Al3Cu2IrSc3 in P-62m, No. 189 was studied in r2SCAN, where its quadrupole coupling size (Cu) equals 5.27 MHz, its highest NQR line (Cu) equals 2.64 MHz, its field gradient Vzz (Al) equals 2.02 ×10²¹ V/m², its field gradient's asymmetry (Al) equals 0.89, its quadrupole coupling size (Al) equals 7.15 MHz and its highest NQR line (Al) equals 1.92 MHz.
Within r2SCAN, Ca4SiP in P4/mmm, No. 123 is found to have an absorption of a small sphere in water (400 to 700 nm) of 9.5 μm²/μm³ and an absorption of a small sphere in water (700 to 1350 nm) of 2.5 μm²/μm³.
PuLaRb2Te4 in P2/m, No. 10 was studied in r2SCAN+rVV10 shifted to the HSE06 gap, where its refractive index at 589 nm (nearly perpendicular to the ab plane) equals 2.38, its refractive index at 589 nm (along b) equals 2.70 and its refractive index at 589 nm (at 3° from a) equals 2.71.
Within r2SCAN, CoTi6P2 in P-62m, No. 189 is found to have an energy of formation of -0.84 eV/atom.
Mg3Mo2O11Se in P-1, No. 2 was studied in r2SCAN, where its gap slope with pressure equals -1.4 meV/GPa, its calculated gap slope with log volume equals 0.14 eV, its calculated least direct gap slope with log volume equals 0.17 eV and its hydrostatic bulk modulus equals 104 GPa.
Within r2SCAN, Zr4CON2 in P2/m, No. 10 is found to have a calculated band gap of 0.00 eV.
Within r2SCAN+rVV10, TcSCl3 in P1, No. 1 is found to have an energy of formation of -0.82 eV/atom.
C14 Os2Ho was studied in r2SCAN, where its elastic constant (C11) equals 299 GPa, its elastic constant (C12) equals 209 GPa, its elastic constant (C13) equals 198 GPa, its elastic constant (C33) equals 275 GPa and its elastic constant (C44) equals 57.2 GPa.
Li2Fe(PO4)2 in P-1 was studied in r2SCAN+U shifted to the HSE06 gap, where its calculated onset above band gap equals 0.00 eV, its onset of direct absorption at 10 per μm equals 2.52 eV, its direct absorption at 589 nm equals 0.00 per μm and its efficiency of an ideal solar cell 0.5 μm thick by direct absorption equals 12.1 %.
Within r2SCAN+rVV10, Y3Se2S2 in C2/m, No. 12 is found to have a mean Bader charge (Y) of 1.90 e, a mean Bader charge (Se) of -1.44 e and a mean Bader charge (S) of -1.41 e.
MnSr2As2 in Cmc21, No. 36 was studied in r2SCAN+rVV10, where its volume equals 27.5 Å³/atom.
Ac2LaK3S6 in C2/m, No. 12 was studied in r2SCAN+rVV10, where its electron mass (at 15° from [10−1]) equals 0.67 m_e and its electron mass (across that direction) equals 0.63 m_e.
LaYMg in I4mm was studied in r2SCAN, where its magnetisation equals 0.089 T and its spin polarisation at Fermi level equals -8 %.
Within r2SCAN, SnIn2Rb2O6 in C2/m, No. 12 is found to have a volume of 16.4 Å³/atom.
Within r2SCAN, Fe2Ca2LiN3 in C2/c, No. 15 is found to have a net moment of 0.00 μB/atom.
Ca2EuV2O8 in R-3m was studied in r2SCAN, where its net moment equals 0.54 μB/atom.